DFT results

Q: What does r2SCAN give for orthorhombic BaLaCuS₃ (Cmcm)?
A: The median optical transition energy is 5.978 eV.

Q: What does HSE12s give for the (1 1 0) surface plane of tetragonal TiNbV (P4/nmm) (film 6.7 angstroms in thickness)?
A: The calculated energy gap is 0.0 eV.

Task: estimate the HSE06 result for P-site Sb (site 4 of 4) in orthorhombic In₂GaP₃ (Pmm2) (1 in every 12 substituted) (remark: doubtful: it includes the strain energy of another functional's geometry).
Answer: substitution energy E_sub 0.8 eV

Task: estimate the HSE06 result for a neutral Cd vacancy (site 1 of 3) in tetragonal ordered Mg₀.₁₂₅Cd₀.₇₅Zn₀.₁₂₅Se (P-42m) (32-site supercell).
Answer: calculated maximum gap around the Fermi energy 1.795 eV and calculated ε(lowest unoccupied) − ε(highest occupied) 0.000 eV

Q: What does r2SCAN give for N substituting for O (site 2 of 4) in SiO2 (Pmma) (1 in 24)?
A: The substitution energy E_sub is 5.3 eV.

Task: estimate the PBEsol result for Ag-site Sn in trigonal silver aluminum disulfide (AgAlS₂) (P3m1) (1 in every 9 substituted).
Answer: calculated maximum gap around the Fermi energy 1.043 eV and calculated ε(lowest unoccupied) − ε(highest occupied) 0.000 eV
When undoped AgAlS2 (chalcopyrite, I-42d) is measured, the band gap is 3.13 eV.

Task: estimate the PET-OMat-S (machine-learned potential) result for a neutral Pd vacancy in tetragonal WPdNi₆ (P4/mmm) (32-atom supercell, elemental reference states).
Answer: defect formation enthalpy ΔH_f 1.5 eV

Task: estimate the PET-OMAD-S (machine-learned potential) result for the (11-20) surface plane of hexagonal Ag₂PdSn (P-6m2) (film 7.5 angstroms in thickness).
Answer: γ_surf 0.7 J/m2

Task: estimate the AM05 result for a (100) slab of FePt₂Ni₈ (≈12-Å-thick layer with the outermost Pt substituted by Co, indices in the ordered crystal's lattice basis).
Answer: magnetization M 0.9 μB/atom

Task: estimate the PBEsol result for a (0001) slab of cobalt metal (Co) (thickness ≈ 10 Å).
Answer: unit cell dimension a 2.452 Å, avg. NN distance r_NN 2.401 Å and vertical distance between the top and bottom atoms 7.840 Å

Q: What does r2SCAN give for Ti2Mo2C3 (P-1)?
A: The unit cell dimension a is 3.066 Å, the unit-cell parameter b is 5.310 Å, the c is 5.233 Å, the D_calc is 6.702 g/cc, the avg. NN distance r_NN is 2.092 Å and the Mo–neighbour distance averaged over the 5 closest atoms is 2.153 Å.

Task: estimate the vdW-DF-cx result for the (1 0 0) surface plane of monoclinic MoRu (C2) (film 14.0 angstroms in thickness).
Answer: work function φ 4.0 eV

Q: What does r2SCANh give for orthorhombic ZrSeS (Imma)?
A: The calculated energy gap is 0.8 eV.
In the lab, ZrSeS (P-3m1) shows a band gap of 1.46 eV (single crystal, n-type, approximate).

Task: estimate the HSE06 result for the (1 1 0) surface plane of tetragonal Ta₄Ru (I4/m) (film 15.3 angstroms in thickness).
Answer: calculated energy gap 0.0 eV

Task: estimate the r2SCAN+D3(BJ)+SOC result for PtSe4 (P21/c).
Answer: mean density of states in a window of roughly ±0.2 eV centred on E_F 0.254 states/eV per atom

Task: estimate the rev-vdW-DF2 result for Ir substituting for Rh (11-fold site) in TiRh5As (P4/mmm) (1 in 20).
Answer: mean density of states in a window of roughly ±0.4 eV centred on E_F 0.812 states/eV per atom